First-principles data

ScMn$_6$Ge$_6$ (space group No. 191)
functional: r²SCAN
real dielectric function ε$_1$(633 nm): 1.7
imaginary part of the dielectric function at 633 nm: 24

YPt$_2$In$_3$ (space group No. 191)
functional: r²SCAN
modulus of rigidity (G): 43.6 GPa
Young's modulus of elasticity: 116 GPa
Poisson's coefficient ν: 0.33
density: 10.7 g cm⁻³
B: 108 GPa
elastic anisotropy (universal index): 0.36